First-principles data

## Au atom occupying an W site in amorphous W50Si20N30, mean across local environments, one per site
r2SCAN results
remark: a learned potential made the glass
Bader charge of Au: -0.43 e
Bader volume of Au: 18.8 Å³
magnetic moment of Au: 0 μB
distance from Au to its nearest atom: 2.15 Å

## HfC (Fm-3m), Au migration by the interstitial mechanism
r2SCAN results
Bader charge of Au (in the lowest state): -1.04 e
magnetic moment of Au (in the lowest state): 0 μB
relaxation volume (in the lowest state): 28.7 Å³
shortest Au-Hf distance (in the lowest state): 2.56 Å
shortest Au-C distance (in the lowest state): 2.60 Å

## Ru2Al3 (I4/mmm), Au on Ru's site
r2SCAN results
Bader charge of Au: -2.19 e
magnetic moment of Au: 0 μB
relaxation volume: 4.4 Å³
shortest Au-Al distance: 2.63 Å
shortest Au-Ru distance: 2.94 Å

## titanium diboride (P6/mmm), Au on the Ti site
r2SCAN results
Bader charge of Au: -0.04 e
magnetic moment of Au: 0 μB
relaxation volume: 5.9 Å³
shortest Au-B distance: 2.45 Å
shortest Au-Ti distance: 3.01 Å